Within HSE06, Mn2Fe4CoNi2Pd3 in Pmm2, #25 (remark: doubtful: it includes the strain energy of another functional's geometry) is found to have a mixing energy relative to Mn2Fe4CoNi5 and Mn2Fe4CoPd5 in the Pmm2 structure of -66.55 meV/atom. Within HSE06, Mn2Fe4CoNiPd4 in Pmm2 (remark: doubtful: it includes the strain energy of another functional's geometry) is found to have a mixing energy relative to Mn2Fe4CoNi5 and Mn2Fe4CoPd5 in the Pmm2 structure of -9.166 meV/atom.